r2SCAN meta-GGA gives the 12 In atoms in amorphous indium gallium zinc oxide with an atomic ratio of In:Ga:Zn = 1:4:1 (defect-free, quenched sample 6) (remark: not checked against measurements; a learned potential made the glass) a mean initial-state 1s binding energy of the 6 In atoms bound to 5 O minus that of all In atoms of 0.11 eV and a mean initial-state 1s binding energy of the 4 In atoms bound to 6 O minus that of all In atoms of -0.31 eV.